{"formula": "alpha-quartz O2Si", "case": "(0001) face, film 7.3 angstroms in thickness", "lab value": "bulk O2Si (quartz, P3121): band gap = 9.0 eV (approximate)", "xc": "HSE06@PBE", "theoretical band gap [eV]": 5.54}
{"formula": "ordered In0.5Al0.5N", "sg": "P3m1", "xc": "PET-MAD-S 1.6 (machine-learned potential)", "volume [Å³ per atom]": 12.9}
{"formula": "ordered ZnS0.6Se0.4", "sg": "R3m", "case": "(11-20) face, film 3.9 angstroms in thickness", "xc": "DFT (PBE)", "theoretical smallest direct gap [eV]": 3.000}
{"formula": "Al2Mg", "sg": "P-3m1", "case": "(0001) face, film 7.2 angstroms in thickness", "xc": "SevenNet-l3i5 (machine-learned potential)", "surface energy [J/m²]": 0.89}